When Ru-site Cu in tetragonal RuPtCoAl3 in P4mm (1 out of 4) is calculated with DFT (PBEsol), the density of states within about 0.4 eV of the Fermi level is 0.390 states/eV per atom and the largest spin moment on one atom is 0.545 μB.

We ran r2SCAN meta-GGA on monoclinic HfZrTi2Si4 in Pm and found that its density of states within about 0.4 eV of the Fermi level is 0.342 states/eV per atom.